When NaCdSbS4 (space group I-4) is calculated with DFT (r2SCAN), the net spin moment is 0.00 Bohr magnetons per atom.

We ran DFT-PBEsol on trigonal Hf1 Ni1 S2 (space group P3m1, #156) and found that its net spin moment is 0.00 Bohr magnetons per atom.

When monoclinic Ba1 S4 Y2 (space group C2/m, #12) is calculated with r2SCAN+rVV10, the net spin moment is 0.00 Bohr magnetons per atom.

When orthorhombic Ba1 La1 Lu1 O4 (space group Pnma, #62) is calculated with HSEsol, the net spin moment is 0.00 Bohr magnetons per atom.

When NbV2Co3 (space group R3m) is calculated with DFT (LDA), the net spin moment is 0.00 Bohr magnetons per atom.

When rhombohedral S1 Sc2 Sn1 (space group R-3m, #166) is calculated with DFT-PBE, the net spin moment is 0.00 Bohr magnetons per atom.

We ran DFT (r2SCAN) on triclinic Hg6 Si3 Te11 (space group P1, #1) and found that its net spin moment is 0.00 Bohr magnetons per atom.

When rhombohedral Be1 La2 O6 Ti1 (space group R-3, #148) is calculated with hybrid DFT (HSE06), the net spin moment is 0.00 Bohr magnetons per atom.

We ran DFT-PBE on full-Heusler Fe2TaGa and found that its net spin moment is 0.00 Bohr magnetons per atom.

We ran DFT (r2SCAN) on monoclinic H3 Mn1 Na1 (space group C2/m, #12) and found that its net spin moment is 0.00 Bohr magnetons per atom.

When orthorhombic As1 Nb1 Ti1 (space group Pnma, #62) is calculated with DFT (r2SCAN), the net spin moment is 0.00 Bohr magnetons per atom.

When tetragonal N1 O3 Sr2 Ta1 (space group I4mm, #107) is calculated with r2SCANh, the net spin moment is 0.00 Bohr magnetons per atom.

When rhombohedral Bi2 Hg1 In6 (space group R-3m, #166) is calculated with DFT-PBE, the net spin moment is 0.00 Bohr magnetons per atom.

We ran DFT (r2SCAN) on monoclinic Ca2 S4 Sn1 Sr1 (space group Cm, #8) and found that its net spin moment is 0.00 Bohr magnetons per atom.

When hexagonal Cd(OH)Br (cadmium hydroxide bromide) (space group P63mc, #186) is calculated with r2SCAN+D4, the net spin moment is 0.00 Bohr magnetons per atom.

When MnTcO3 (space group Pnma) is calculated with r2SCAN+U, the net spin moment is 0.00 Bohr magnetons per atom.

We ran DFT (r2SCAN) on rhombohedral Cu1 Mo6 Se8 (space group R-3, #148) and found that its net spin moment is 0.00 Bohr magnetons per atom.

We ran r2SCAN+rVV10 on rhombohedral F6 Hf1 Ra1 (space group R-3, #148) and found that its net spin moment is 0.00 Bohr magnetons per atom.

When tetragonal Mn1 Ni2 Pd1 (space group P4/mmm, #123) is calculated with DFT (r2SCAN), the net spin moment is 1.37 Bohr magnetons per atom.

We ran r2SCAN+rVV10 on Sr2MgHg3Bi4 (space group P3m1) and found that its net spin moment is 0.00 Bohr magnetons per atom.

When LiAgPS3 (space group P-31m) is calculated with r2SCAN+D4, the net spin moment is 0.00 Bohr magnetons per atom.

We ran DFT (r2SCAN) on orthorhombic N2 Pb1 Si1 (space group Pna21, #33) and found that its net spin moment is 0.00 Bohr magnetons per atom.

We ran DFT (r2SCAN) on Li2YScO4 (space group P2/c) and found that its net spin moment is 0.00 Bohr magnetons per atom.

We ran HSEsol on orthorhombic Al1 Na3 P2 (space group Ibam, #72) and found that its net spin moment is 0.00 Bohr magnetons per atom.